{"formula": "TiO2", "sg": "P3221, #154", "xc": "DFT (PBEsol)", "static permittivity": 8, "observed": "TiO2 (phase not stated): static permittivity = 90 (ceramic, at 1 MHz)"}
{"formula": "Ga2CuAgSe4", "sg": "I-4, #82", "case": "Ag-site Zn, 1 in every 4 substituted", "xc": "DFT (PBE)", "lattice constant a [Å]": 5.831, "lattice constant c [Å]": 11.47, "mean distance from the doped site to its 4 nearest neighbours [Å]": 2.532, "change in volume per atom [%]": 0.284}
{"formula": "HfSiC2", "sg": "R3m, #160", "case": "Hf-site Nb, at a (0001) biaxial strain of +2.25% (ordered structure's axes), site fraction 1/7", "xc": "DFT-LDA", "remark": "doubtful", "net spin moment of the cell [μB]": 0.001, "largest spin moment on one atom [μB]": 0.000}
{"formula": "ordered Zr0.5Ti0.5O2", "case": "thin film exposing the (100) face, approx. thickness 8 Å, S instead of the outermost O", "xc": "DFT (PBE)", "electron affinity [eV]": 4.5}
{"formula": "ReZrSi", "sg": "P31m, #157", "xc": "DFT (PBEsol)", "density of states within about 0.4 eV of the Fermi level [states/eV per atom]": 0.270}
{"formula": "Zn3Cd2S4Se", "sg": "Cm", "xc": "DFT (PBE)", "hole mass (harmonic mean over directions) [m_e]": 0.338, "energy of mixing from Cd5S4Se and Zn5S4Se in the Imm2 structure [meV/atom]": 9.400}
{"formula": "CuNa3O2", "sg": "R-3c, #167", "xc": "DFT (PBE)", "theoretical band gap [eV]": 1.7}
{"formula": "Al4Li9", "sg": "P-1, #2", "case": "Al-site Zn (site 2 of 2), 1 in every 8 substituted", "xc": "PET-OMat-S (machine-learned potential)", "substitution energy [eV]": 0.0}
{"formula": "Al2InLuO6", "sg": "R3, #146", "xc": "PBE+D3(BJ)", "remark": "doubtful: it includes the strain energy of another functional's geometry", "energy of mixing from InAlO3 and LuAlO3 in the R3c structure [meV/atom]": 11.67}
{"formula": "AuLi2CsS2", "sg": "C2/m, #12", "xc": "DFT (PBE)", "remark": "doubtful: the cell and its end members may not have kept one structure", "energy of mixing from CsLi3S2 and CsAu3S2 in the P-3m1 structure [meV/atom]": -78.91}
{"formula": "(110) bcc W surface", "case": "d_slab = 11.2 Å", "xc": "WC", "density of states within about 0.2 eV of the Fermi level [states/eV per atom]": 0.708}
{"formula": "HgCdSTe", "sg": "P2, #3", "xc": "DFT (PBE)", "theoretical widest gap near the Fermi level [eV]": 0.428, "theoretical gap between filled and empty levels [eV]": 0.428}
{"formula": "hexagonal-diamond Ge", "sg": "P63/mmc", "case": "(10-11) surface, 17.1 Å film, hydrogen-capped", "xc": "DFT-LDA", "remark": "doubtful: it includes the strain energy of another functional's geometry", "surface energy relative to the bulk and H2 molecules [J/m²]": 0.213}
{"formula": "(0001) t-Te surface", "case": "d_slab = 8.0 Å", "xc": "PBEsol+D3", "remark": "doubtful: it includes the strain energy of another functional's geometry", "surface energy [J/m²]": 1.0}
{"formula": "C16 FeZr2", "case": "neutral Fe vacancy defect, 24-atom simulation cell, Zr-rich chemical potentials", "xc": "r2SCAN meta-GGA", "defect formation energy [eV]": 1.3}
{"formula": "(10-10) Ga4PtRhLi2 surface", "sg": "R-3m, #166", "case": "d_slab = 6.3 Å", "xc": "DFT (PBE)", "surface energy [J/m²]": 1.0}
{"formula": "TaNbO5", "sg": "Cm", "case": "(010) surface, 5.8 Å film", "xc": "r2SCAN meta-GGA", "theoretical smallest direct gap [eV]": 2.890}
{"formula": "Mo3GeSi5", "sg": "Fmm2, #42", "case": "Si-site As (next to 3 Ge, 5 Mo and 2 Si), 1 in every 15 substituted", "xc": "DFT (PBEsol)", "density of states within about 0.4 eV of the Fermi level [states/eV per atom]": 0.181}
{"formula": "(110) B2 AlRh surface", "sg": "Pm-3m, #221", "case": "d_slab = 8.5 Å", "xc": "DFT (PBE)", "work function [eV]": 4.8}
{"formula": "beta-AuTi3", "case": "neutral Ti vacancy defect, 32-atom supercell", "xc": "r2SCAN meta-GGA", "density of states within about 0.4 eV of the Fermi level [states/eV per atom]": 1.089}
{"formula": "Al3GaCdZnO8", "sg": "R3m, #160", "case": "neutral F interstitial defect, 28-atom supercell", "xc": "r2SCAN+rVV10", "net spin moment of the cell [μB]": 1, "largest spin moment on one atom [μB]": 0.595}
{"formula": "(10-10) w-AlN surface", "case": "d_slab = 13.5 Å", "xc": "DFT (PBEsol)", "surface energy [J/m²]": 2.3}
{"formula": "AuAgIn", "sg": "F-43m", "case": "(110) surface, 4.5 Å film", "xc": "DFT (PBEsol)", "work function [eV]": 4.5}
{"formula": "Pt2CoTi3GeSi2", "sg": "Amm2, #38", "xc": "PET-OMat-S (machine-learned potential)", "energy of formation [eV per atom]": -0.8}